Simulation summary

Task: estimate the r²SCAN with HSE06 band edges result for V on Nb's site in Sr2DyNbO6 in P21/c (remark: further charges may be stable; 4f levels left out).
Answer: transition level above valence band (+2/0) 1.00 eV, transition level below conduction band (+2/0) 3.87 eV, transition level above valence band (0/-1) 3.18 eV, transition level below conduction band (0/-1) 1.69 eV, transition level above valence band (-1/-2) 3.98 eV and transition level below conduction band (-1/-2) 0.90 eV

Task: estimate the HSE06 result for La on Ca's site next to La on Ca's site in CaF2 in Fm-3m (remark: the host may rearrange around La_Ca–La_Ca(-2); another spin is within 0.1 eV).
Answer: net spin moment (charge -2) 2 μB

Q: What does r²SCAN+U+rVV10 give for NiFe2Br6Cl2 in P-3?
A: The layer net moment is 8 μB per formula unit, the layer thickness between outermost nuclei is 8.79 Å, the layer strain when freed is 0.0 %, the layer spacing in the crystal is 8.92 Å and the shortest contact between layers is 3.71 Å.

Task: estimate the r²SCAN+rVV10 result for BaSrAl2 in Cmcm.
Answer: layer thickness between outermost nuclei 4.82 Å, layer spacing in the crystal 8.88 Å and shortest contact between layers 4.74 Å

Q: What does r²SCAN with HSE06 band edges give for F on S's site in Y2ZnS4 in Pnma (site 4c at 0.07 0.25 0.74, in the growth that favours it most)?
A: The formation energy with Fermi level in mid gap is 0.70 eV.

Task: estimate the r2SCAN result for a single copper impurity atom in TaRu3 in P-6m2 (remark: it replaces Ta; with a chemical potential of -1.07 eV for the replaced atom).
Answer: heat of solution from its element -1.34 eV

Task: estimate the HSE06 result for the Li-N pair (Li_{Mg}–N_{O}) in rock-salt MgO.
Answer: transition level above valence band (+3/0) 1.25 eV, transition level below conduction band (+3/0) 5.29 eV, transition level above valence band (0/-1) 1.71 eV, transition level below conduction band (0/-1) 4.83 eV, transition level above valence band (-1/-2) 3.38 eV and transition level below conduction band (-1/-2) 3.16 eV

Task: estimate the r2SCAN result for a (10-12) slab of CaAuSb in P63mc (Au-terminated, with Sb and 2 Ca beneath).
Answer: work function 3.7 eV